With r²SCAN+D3(BJ), we obtain for GeSe2 (R-3m, No. 166) (remark: doubtful: it relaxed to a cell whose proportions differ from the given one's by over 8%; without LO-TO splitting) a highest zone-center phonon of 293 cm⁻¹.
Calculations on Ta2TiSi3C6 (P3m1) (+3.6% shear strain between [0001] and [11-20]) with DFT (PBEsol) (remark: without LO-TO splitting) yield a highest zone-center phonon of 771 cm⁻¹.
Calculations on BaHBrCl (Pm, No. 6) ((001) in-plane biaxial strain of -0.5%) with r2SCAN meta-GGA (remark: without LO-TO splitting) yield a highest zone-center phonon of 4373 cm⁻¹.
With r2SCAN meta-GGA, we obtain for RbLiO2 (P6_3/mmc, No. 194) (remark: without LO-TO splitting) a highest zone-center phonon of 884 cm⁻¹.
Calculations on Sc2ZrPdPt2 (C2/c, No. 15) ((001) biaxial strain, ε∥ = +2%, ε⊥ = 0) with r2SCAN meta-GGA (remark: without LO-TO splitting) yield a highest zone-center phonon of 219 cm⁻¹.
With PET-OMAD-S (machine-learned potential), we obtain for BaSrSn (F-43m, No. 216) (remark: without LO-TO splitting) a highest zone-center phonon of 101 cm⁻¹.
Calculations on AgCuMn2O4 (P-6m2) with r2SCAN meta-GGA (remark: not the ground state; without LO-TO splitting) yield a highest zone-center phonon of 649 cm⁻¹.
Calculations on Ca2Rh3Cd (R-3m, No. 166) with PET-OMat-S (machine-learned potential) (remark: without LO-TO splitting) yield a highest zone-center phonon of 246 cm⁻¹.
Calculations on GaBi (Fm-3m, No. 225) with r2SCAN meta-GGA (remark: without LO-TO splitting) yield a highest zone-center phonon of 105 cm⁻¹.
With SG4, we obtain for Zn2Hg2SeTe3 (P3m1, No. 156) ((10-10) in-plane biaxial strain of -2.4%) (remark: without LO-TO splitting) a highest zone-center phonon of 195 cm⁻¹.
With r2SCAN meta-GGA, we obtain for CsHS (I4/m) (remark: without LO-TO splitting) a highest zone-center phonon of 2539 cm⁻¹.
With HSE06 hybrid DFT, we obtain for LaYCuZn (P4mm, No. 99) (remark: without LO-TO splitting) a highest zone-center phonon of 141 cm⁻¹.